Crystal  Symmetry  System  Functional  Result
Ta$_3$TiC$_2$Ge$_2$  P3m1, trigonal  -  PBEsol  V/N 13.7 Å³/atom
RbReF$_6$ (rubidium rhenium fluoride)  Fm$\bar{3}$m, cubic  -  PBEsol+SOC  net magnetic moment μ 0.23 μB per atom
ilmenite-type zinc tin trioxide  R$\bar{3}$, rhombohedral  -0.5% strain applied along the [0001] axis  PBEsol  effective mass of electrons 0.19 m₀
ZrNbSe3Te  Pm  +3% biaxial strain in the (001) plane, other dimensions held  rVV10  DOS near E$_F$ (about ±0.4 eV) 0.613 states/eV per atom; E$_{strained}$ − E$_{unstrained}$ 17.48 meV per atom; average of the two in-plane principal stresses (tension taken as positive) 3.348 GPa